First-principles data

clean Si(001)-2×1, reaction BH3(g) → BH2* + H* (dissociative adsorption) at facing atoms of two dimer rows (bare Si and bare Si), 2.36 nm² cell by RPBE//r2SCAN+rVV10 (remark: not checked against measurements) => reactant adsorption energy (negative if bound) -1.07 eV